- ordered RuGa0.5Al0.5 [P4/mmm]: r2SCAN crystallographic density D_x 9.272 g/cm³, mean nearest-neighbour distance 2.590 Å, cell parameter a 2.992 Å, c-axis lattice parameter 5.977 Å, average nearest-neighbor distance at the 8-coordinate Ru site 2.590 Å